Simulation summary

According to HISS, a near-interface V_O at the 4H-SiC(0001)/Al$_2$O$_3$ interface (0.8 Å into a-Al$_2$O$_3$ from interface 1, Al$_2$O$_3$/4H-SiC(0001) (Si face)) (remark: one site in one model; a metastable level in HSE06; includes a wider rearrangement of the stack; the same calculation in HSE06 missed its lab check) has a thermodynamic transition level ε(+1/0) relative to the 4H-SiC valence band maximum of 1.40 eV and a thermodynamic transition level ε(-1/-2) relative to the 4H-SiC valence band maximum of 3.00 eV. According to hybrid DFT (HSE06), N on Si's site with added H near the interface of nitrided SiO2 on 4H-SiC(11-20) (2.3 Å deep in the 4H-SiC, measured from interface 1) (remark: one site in one model; a metastable level; the passivant doesn't stay bonded at the defect; includes a wider rearrangement of the stack; its depth differs with its charge; this method missed its lab check) has a thermodynamic transition level ε(+2/+1) relative to the 4H-SiC valence band maximum of 1.32 eV and a thermodynamic transition level ε(+1/0) relative to the 4H-SiC valence band maximum of 0.61 eV.